Simulation summary

compound, space group, method, electron band mass [m0]
Zn2HfO4, "C2/m, No. 12", DFT-PBEsol, 0.34